{"compound": "ScHfSn", "space_group": "P4/nmm", "method": "GGA-PBEsol", "phonon-limited resistivity at 300 K [μΩ cm]": 42.0}
{"compound": "cubic ZnRh₂Zr", "space_group": "#225", "method": "r2SCAN meta-GGA", "density [g/cm³]": 9.816, "mean distance to the nearest neighbour [Å]": 2.710, "lattice constant a [Å]": 6.259, "mean distance from the Zr site to its 8 nearest neighbours [Å]": 2.710}
{"compound": "WRuCu2", "space_group": "Amm2", "method": "DFT-LDA", "density of states within about 0.2 eV of the Fermi level [states/eV per atom]": 0.666}
{"compound": "Ga2Al2N3Sb", "space_group": "Cmm2", "method": "PBEsol+SOC", "calculated band gap [eV]": 0.00}
{"compound": "LiZrRhSn", "space_group": "F-43m", "system": "-2.25% biaxial strain in the (001) plane", "method": "PBEsol+DMFT", "largest lasting moment of a d shell in the paramagnet [μB]": 0.000, "largest instantaneous moment of a d shell [μB]": 1.186}
{"compound": "rhombohedral ordered Mg₀.₈Zn₀.₂O", "space_group": "#166", "method": "HSE06 hybrid DFT", "calculated smallest direct gap [eV]": 5.291}
{"compound": "tetragonal BiAgOSe", "space_group": "#129", "system": "(110) plane strained biaxially by +1.5%", "method": "DFT-LDA", "energy relative to the unstrained cell [meV/atom]": 3.913, "mean in-plane stress, positive in tension [GPa]": 2.232}
{"compound": "LaSeO3Cl", "space_group": "P21/m", "method": "GGA-PBEsol", "volume [Å³/atom]": 23.1}
{"compound": "rhombohedral BiSb₃Se₂Te₄", "space_group": "#160", "method": "rVV10", "formation energy [eV/atom]": -0.21}
{"compound": "tetragonal Zn₄SnSe₅", "space_group": "#119", "method": "GGA-PBEsol", "remark": "doubtful: two programs disagree under PBEsol", "lowest optical phonon at the zone centre (negative if imaginary) [cm⁻¹]": -26.59}
{"compound": "orthorhombic ordered Cd₀.₂₅Hg₀.₂₅Zn₀.₅Se", "space_group": "#38", "method": "Stillinger-Weber (force field)", "volume [Å³/atom]": 25.2}
{"compound": "trigonal ordered TiS₁.₅Se₀.₅", "space_group": "#164", "system": "keeping the Hf₂S₃Se lattice", "method": "r2SCAN+D3(BJ)", "calculated smallest direct gap [eV]": 0.482}
{"compound": "cubic Ir₇Co", "space_group": "#225", "method": "PET-OMat-S (machine-learned potential)", "lowest optical phonon at the zone centre (negative if imaginary) [cm⁻¹]": 84.71}
{"compound": "tetragonal Al₂MgGeN₄", "space_group": "#121", "system": "+3% biaxial strain in (100), no Poisson relaxation", "method": "GGA-PBEsol", "energy relative to the unstrained cell [meV/atom]": 23.17, "mean in-plane stress, positive in tension [GPa]": 10.58}
{"compound": "tetragonal Al₃Ir₂Mg", "space_group": "#123", "method": "r2SCAN meta-GGA", "volume [Å³/atom]": 15.4}
{"compound": "rhombohedral ordered In₀.₇₅Ga₀.₂₅Se₀.₅S₀.₅", "space_group": "#160", "system": "(0001) plane strained biaxially by -1%", "method": "rVV10", "energy relative to the unstrained cell [meV/atom]": 1.478, "mean in-plane stress, positive in tension [GPa]": -0.871}
{"compound": "tetragonal PbZnP₂", "space_group": "#122", "method": "SevenNet-l3i5+D3(BJ) (machine-learned potential)", "shear modulus (Hill average) [GPa]": 22.20, "Young's modulus (Hill average) [GPa]": 58.76, "elastic constant C11 [GPa]": 71.99, "elastic constant C12 [GPa]": 44.29, "elastic constant C13 [GPa]": 46.06, "elastic constant C33 [GPa]": 84.28}
{"compound": "monoclinic RbHI₂", "space_group": "#15", "method": "rVV10", "calculated band gap [eV]": 3.35}
{"compound": "tetragonal BaNa₂SiS₄", "space_group": "#121", "method": "GGA-PBEsol", "remark": "without LO-TO splitting", "highest zone-center phonon frequency [cm-1]": 498}
{"compound": "tetragonal ordered AlP₀.₂₅As₀.₅Sb₀.₂₅", "space_group": "#115", "method": "r2SCAN meta-GGA", "density [g/cm³]": 3.586, "mean distance to the nearest neighbour [Å]": 2.467, "lattice constant a [Å]": 4.070, "lattice constant c [Å]": 11.48, "mean distance from the Al site to its 4 nearest neighbours [Å]": 2.492}
{"compound": "monoclinic CdTlFI₂", "space_group": "#11", "method": "rVV10", "shear modulus (Hill average) [GPa]": 6.10, "Young's modulus (Hill average) [GPa]": 16.40, "Poisson's ratio (Hill average)": 0.344}
{"compound": "cubic ordered Ba₀.₅Sr₀.₅NbO₃", "space_group": "#225", "method": "TM", "volume [Å³/atom]": 13.5}
{"compound": "cubic Rh₃CoSi₈", "space_group": "#221", "method": "MS-B86bl", "calculated band gap [eV]": 0.00}
{"compound": "orthorhombic Pb₃SO₄I₂", "space_group": "#38", "method": "HSE06 hybrid DFT", "volume [Å³/atom]": 21.9}
{"compound": "tetragonal ordered Cs₀.₅Rb₀.₅NaSe", "space_group": "#99", "method": "r2SCAN meta-GGA", "volume [Å³/atom]": 32.4}
{"compound": "GaAlB2P4", "space_group": "Amm2", "method": "PET-OMAD-S (machine-learned potential)", "volume [Å³/atom]": 15.5}
{"compound": "W2MoSi6", "space_group": "Fmmm", "method": "PET-OMAD-S (machine-learned potential)", "lowest optical phonon at the zone centre (negative if imaginary) [cm⁻¹]": 140.6}
{"compound": "tetragonal ordered Ga₀.₅Al₀.₅N", "space_group": "#123", "system": "at 12 GPa", "method": "GGA-PBEsol", "remark": "without LO-TO splitting", "highest zone-center phonon frequency [cm-1]": 685}
{"compound": "tetragonal Ga₃BN₂P₂", "space_group": "#115", "system": "keeping the Al₃BN₂P₂ lattice", "method": "HSE06 hybrid DFT", "calculated band gap [eV]": 1.16}
{"compound": "rhombohedral ordered AlP₀.₄As₀.₆", "space_group": "#160", "method": "PET-MAD-S 1.6 (machine-learned potential)", "remark": "without LO-TO splitting", "highest zone-center phonon frequency [cm-1]": 459}
{"compound": "cubic perovskite CaSnO3", "space_group": "Pm-3m", "method": "DFT-LDA", "lowest optical phonon at the zone centre (negative if imaginary) [cm⁻¹]": -152.4, "mean electronic relative permittivity": 4.122, "long-wavelength refractive index (mean over directions)": 2.030, "birefringence (extraordinary less ordinary index)": 0.000}
{"compound": "hexagonal CuNaF₂", "space_group": "#194", "method": "HSE06 hybrid DFT", "calculated smallest direct gap [eV]": 2.339}